Formula, Case, Method, Remark, "Mean ICOHP of the intact back bonds to Ge, Si before the modification (surface Ge bonded to 1 F of the added atoms) [eV]", "Mean ICOHP of the intact back bonds to Ge, Si after the modification (surface Ge bonded to 1 F of the added atoms) [eV]"
"initially bare Si0.5Ge0.5(100), with buckled dimers (p(2×2)), after adsorbing 16.3 F per nm²", surface area of 1.23 nm² per cell, r²SCAN+rVV10, "a rebuilt layer, which a real surface needn't reach; from a provisional projection; one random arrangement of the alloy", -4.75, -5.53